Calculated properties

Crystal & Symmetry & Case & Method & Unit cell dimension a [angstrom] & Lattice parameter c [angstrom] & Mean dopant–neighbour distance over the 12 closest atoms [angstrom] & ΔV/V (per-atom volumes) [%] \\
\hline
CaC$_6$ & P6$_3$/mmc & substitutional zirconium impurity at the calcium site (Zr$_\text{Ca}$), 1-in-8 replacement & r2SCAN meta-GGA & 4.325 & 8.824 & 2.541 & -1.343 \\